Calculated properties

tetragonal PTO, arsenic on the lead site (As_Pb), using elemental reference phases for the atomic chemical potentials | rev-vdW-DF2 with HSE06 band edges (remark: not checked against measurements) | formation energy with Fermi level in mid gap: 0.83 eV | most stable charge with Fermi level in mid gap: 1 e
F interstitial in 2:2:1 (In:Ga:Zn) amorphous In-Ga-Zn oxide, site where it relaxes to a fluoride ion in the -1 charge state, F coordinated to Zn (1.96 Å) and In (2.10 Å), Fermi level at the CBM, relative to ½F2 | DFT-r2SCAN (remark: a learned potential made the glass; not checked against measurements; one site in one model) | formation energy (charge -1): -3.27 eV
bare Co(0001), surface Co atom (bonded to H and 9 Co, and to C of the adsorbate; 0.1 Å above the adsorbate-free surface's top heavy atom) beside reacted Pt(MeCp)Me3 (split into C7H10Pt (on Co) and 2 × CH3 (on Co)), coverage 1.19 per nm² | RPBE ΔSCF on r2SCAN+rVV10 geometries (remark: its lab check passed, but had no case like this; other products may be lower; about the mean of a spin-split line) | core-level Co 2p3/2 binding-energy shift (relative to the substrate's own line): -0.10 eV
gas-phase dissociative electron attachment e⁻ + HfH(NMe2)3 → Hf(NMe2)3 + H⁻ | r2SCAN-D4//ωB97X-D3(BJ) (remark: not checked against measurements) | thermochemical threshold energy at 0 K: 2.76 eV
In-Ga-Zn oxide (amorphous, 1:3:2 metal atomic ratio), O atom (bonded to 2 In and 1 Ga at 1.87 to 2.22 Å), defect-free quenched configuration #4 | LAK on r2SCAN geometries (remark: such values missed their lab check; a learned potential made the glass) | quadrupole coupling C_Q of ¹⁷O: 5.28 MHz
In-Ga-Zn oxide (amorphous, 2:1:1 metal atomic ratio), O atom (bonded to 2 In and 2 Zn at 1.86 to 2.22 Å), defect-free quenched configuration #4 | DFT-r2SCAN (remark: such values missed their lab check; a learned potential made the glass) | quadrupole coupling C_Q of ¹⁷O: -1.99 MHz | field-gradient asymmetry η: 0.80
gas-phase reaction AlMe3 + H2O → AlMe2(OH) + CH4 | PBE0-D3(BJ) (remark: not checked against measurements; the reactants first form a complex; the barrier from the reactants' complex may be much higher) | activation enthalpy at 298 K (one step, from separated reactants): -21.2 kJ/mol | activation entropy at 298 K and 1 bar (one step, from separated reactants): -150 J/(mol K)
Mg/Ti co-substituted wurtzite AlN with cation-site fractions of 16.7% Mg and 16.7% Ti, fully relaxed, single Al32Mg8Ti8N48 SQS | DFT (LDA) (remark: not checked against measurements) | lattice constant a: 3.168 Å | lattice constant c: 4.959 Å
a single Al adatom on Ru(0001), unreacted with the surface | r2SCAN+rVV10 (remark: this method missed its lab check) | binding energy against the free atom (positive if bound): 4.50 eV
monoclinic hafnia (space group No. 14), nitrogen–nitrogen complex (N_O–N_O), q = +4, 3-coordinate O site, point group C1 | PBEsol at r2SCAN's lattice | bond length N-N (at the defect): 1.130 Å
gas-phase dissociation GaMe(hfac)⁻ → Ga(hfac) + CH3⁻, hfac: hexafluoroacetylacetonato | ωB97M-V//ωB97X-D3(BJ) (remark: not checked against measurements; a ground state's spin is unsure) | dissociation energy at 0 K: 2.88 eV
gas-phase protolysis MoO2Br2 + (CH3)3CNH2 → MoO2((CH3)3CNH)Br + HBr | ωB97M-V//ωB97X-D3(BJ) (remark: this method missed its lab check on activation energies) | activation enthalpy at 298 K (from separated reactants, singlet path): 37.3 kJ/mol
monoclinic β polymorph of Ga2O3 (C2/m) with Ga-site Sn doping (site fraction 4.17%, dopant density 1.6×10²¹/cm³), periodically repeated neutral dopants, site with 6 O neighbors and point symmetry m, r2SCAN lattice constants of the pristine host, no SOC | LAK on r2SCAN geometries (remark: not checked against measurements) | Fermi level above the conduction band edge (undoped host with as many electrons in jellium): 1.343 eV
ZnSe (zinc(II) selenide) (space group No. 216), interstitial-type Frank partial dislocation, b = 1/3⟨111⟩, line direction ⟨110⟩, stacking fault on (111), lowest-energy core structure found, dislocation dipole array with core separation 20 Å | DFT-r2SCAN (remark: not checked against measurements) | shortest Zn-Se bond (at the Zn core): 2.39 Å | longest Zn-Se bond (at the Zn core): 2.63 Å | shortest Zn-Zn bond (at the Zn core): 2.38 Å | longest Zn-Zn bond (at the Zn core): 2.54 Å
low-density non-crystalline InGaZnO4 (mass density 5.53 g/cm³), Ga atom (bonded to 4 O at 1.84 to 1.87 Å), defect-free quenched configuration #8 | r2SCAN with semicore states (remark: such values missed their lab check; a learned potential made the glass) | quadrupole coupling C_Q of ⁷¹Ga: 12.1 MHz
reaction Ir(Cp)* + H* → Ir* + CpH* on Ir(211) | rev-vdW-DF2 (remark: this method missed its lab check; the saddle is mainly another motion than the bond's breaking) | activation barrier from the separately adsorbed reactants: 1.52 eV
Al3Sc (space group Pm-3m), 0.2 at.% excess Sc | RPBE + dilute-defect thermodynamics (remark: the same calculation in r2SCAN missed its lab check on diffusion in compounds) | effective activation energy at 300 °C of diffusion by the Al vacancy, formation plus migration: 1.60 eV | effective activation energy at 300 °C of diffusion by the Al antisite-vacancy pair, formation plus migration: 8.31 eV | effective activation energy at 300 °C of diffusion by the Sc antisite-vacancy pair, formation plus migration: 1.67 eV | effective activation energy at 300 °C of diffusion by the Sc interstitial, formation plus migration: 3.43 eV
neutral Na atom interacting with a neutral Br atom in vacuum, state: lowest found, energy reference: free atoms | scalar-relativistic MP2 (remark: not checked against measurements) | interaction energy (0.5 Å apart): 794.3 eV | interaction energy (0.6 Å apart): 465.8 eV | interaction energy (0.7 Å apart): 273.1 eV | interaction energy (0.8 Å apart): 162.5 eV | interaction energy (0.9 Å apart): 100.5 eV | interaction energy (1 Å apart): 64.91 eV
first intermediate in the aqueous cleavage of the Si-Si bond of SiF2-Si on an edge of a ten-atom cage cut from silicon and capped with H, as on a (100) face (a cluster model of silicon) by F⁻, 3 further explicit waters, etchant at 1 mol/L, associative path; at this point: adduct | B3LYP-D4/C-PCM | Si-Si distance (bond to the leaving group): 2.363 Å
Zn2SnO4 (zinc orthostannate) (space group No. 91), yttrium on the zinc site (Y_Zn), Wyckoff position 4c, coordinated by 4 O at an average distance of 1.99 Å | HSE06 + a hydrogenic model with r2SCAN's band mass (remark: the host's gap may be too narrow; this method missed its lab check) | transition level above valence band (+1/0): 3.30 eV | transition level below conduction band (+1/0): 0.03 eV
hydroxylated ZrO2(-111) in the monoclinic phase, with 4.5 bridging OH/nm², reaction MoCp2H2 → MoH(C5H5)2* + H* (MoCp2H2 = bis(cyclopentadienyl)dihydridomolybdenum), simulation cell cross-section 1.33 nm² | ωB97M-V//r2SCAN+rVV10 (remark: r2SCAN+rVV10 missed its lab check on barriers; includes a rearrangement of the surface) | activation barrier (from the adsorbed state): 2.57 eV
W segregant at the Σ11 (113)[1-10] STGB in fcc Rh, on the Rh site under the strongest compression, 1 solute/0.84 nm² | DFT-r2SCAN (remark: this method missed its lab check) | segregation energy from a substitutional site in bulk Rh (negative if bound): 0.03 eV
gaseous RhBr(CO)⁺, doublet, cation of: bromo(carbonyl)rhodium | ωB97X-D3(BJ) | harmonic wavenumber (mode 1 of 6 in ascending order): 88 cm-1 | harmonic wavenumber (mode 2 of 6 in ascending order): 314 cm-1 | harmonic wavenumber (mode 3 of 6 in ascending order): 369 cm-1 | harmonic wavenumber (mode 4 of 6 in ascending order): 400 cm-1 | harmonic wavenumber (mode 5 of 6 in ascending order): 446 cm-1 | harmonic wavenumber (mode 6 of 6 in ascending order): 2309 cm-1
SiO2 (silicon dioxide) (space group No. 152), trigonal α-quartz lattice, (10-11)[-12-10] shear loading, other strains unconstrained | DFT-r2SCAN (remark: the indices depend on the axes' setting, which may be turned 180° about c from the usual one) | volume change (at 1.4% shear strain): -0.1 % | volume change (at 3.5% shear strain): -0.3 % | volume change (at 7% shear strain): -1.2 % | volume change (at 10.5% shear strain): -2.4 % | volume change (at 14% shear strain): -3.8 % | volume change (at 17.5% shear strain): -5.3 %
Hf on Zr's site in free-standing monolayer 1T-ZrSe2 | dielectric-dependent range-separated hybrid r2SCAN (remark: the defect holds the carrier little better than the perfect sheet does; such values missed their lab check) | transition level above valence band (+2/0): -0.25 eV | transition level below conduction band (+2/0): 2.07 eV | transition level relative to the vacuum level (+2/0): -6.75 eV
gas-phase dissociation Hf(vinyl)(OMe)3⁺ → Hf(OMe)3⁺ + C2H3 | ωB97M-V//ωB97X-D3(BJ) (remark: not checked against measurements) | dissociation energy at 0 K: 1.51 eV
Ti2AlC (space group No. 194), aluminum vacancy hopping, matrix self-diffusion | RPBE on r2SCAN geometries (remark: the same calculation in r2SCAN missed its lab check; diffusion in real samples may be far faster) | activation energy of diffusion with equilibrium vacancies (against bulk Al): 3.56 eV
L10 TiGa, r2SCAN-relaxed structure | r2SCAN + Boltzmann transport with a constant relaxation time (remark: this method missed its lab check on Hall coefficients for a constant mean free path) | ordinary weak-field Hall coefficient at 295 K (negative if electron-like) (field along a): -0.824 ×10⁻¹⁰ m³/C | ordinary weak-field Hall coefficient at 295 K (negative if electron-like) (field along c): -0.851 ×10⁻¹⁰ m³/C | ordinary weak-field Hall coefficient at 295 K (negative if electron-like) (averaged over directions): -0.833 ×10⁻¹⁰ m³/C
neutral Sr atom interacting with a neutral In atom in vacuum, lowest of the calculated electronic states | scalar-relativistic r2SCAN | highest occupied orbital energy (0.7 Å apart): -3.24 eV | highest occupied orbital energy (0.8 Å apart): -3.07 eV | highest occupied orbital energy (0.9 Å apart): -3.03 eV | highest occupied orbital energy (1 Å apart): -3.04 eV | highest occupied orbital energy (1.1 Å apart): -3.01 eV | highest occupied orbital energy (1.2 Å apart): -2.96 eV
asymmetric Σ51 (1 -4 0)/(-10 -2 7) grain boundary (48.9°) in bcc Mo with an interstitial O atom, ML-potential energy ranking 10 of 121 (1 = lowest energy), solute loading 0.81 atoms per nm² | DFT-r2SCAN (remark: not checked against measurements; the solute changed the boundary's structure) | segregation energy from its most stable site in bulk Mo (negative if bound): -2.36 eV
wurtzite gallium(III) nitride (space group No. 186), sulfur on the nitrogen site (S_N) | DD-RSH-CAM (remark: a further charge may be stable; this method missed its lab check) | highest stable charge: 1 e | lowest stable charge: 0.00 e
near-interface oxygen vacancy in a-HfO2/a-In2O3, depth 4.2 Å from interface 2 into amorphous In2O3, site bonded to 4 In, E_F at VBM(a-In2O3), relative to gas-phase O2 molecules | DFT-HSE06 (remark: one site in one model; the defect moves or rebonds away from this site; not converged with the cell's size; a lower structure may be missing; not checked against measurements) | formation energy (charge +2): -3.76 eV